First-principles data

Compound; Theory; Remark; Total thermal conductivity at 300 K [W/(m K)]; Electronic thermal conductivity at 300 K [W/(m K)]; Vibrational thermal conductivity at 300 K [W/(m K)]
Zr₆₂Nb₂₂P₁₀Si₆ metallic glass; r2SCAN; "a learned potential made the glass; this method failed its lab check"; 5.02; 4.45; 0.57
Ti₃₀Cu₂₀Ni₂₀Nb₁₅Zr₁₅ metallic glass; r2SCAN; "a learned potential made the glass; this method failed its lab check"; 5.03; 4.33; 0.71